DFT results

C16H14N2O4Zn [P-1]
functional: r²SCAN+rVV10
computed least direct gap: 3.13 eV

Ruddlesden-Popper Al2Gd2O7Sr
functional: r2SCAN
distance to the next valence band of its spin: 0.00 eV

La2U2Se9 [Pmma]
functional: r²SCAN+rVV10
reflectance (450 nm): 30 %
reflectance (550 nm): 29 %
reflectance (633 nm): 34 %
reflectance (650 nm): 35 %

Cu4GaLa2Zn3 [P-4m2]
functional: r2SCAN
states at the Fermi level: 0.59 per eV per atom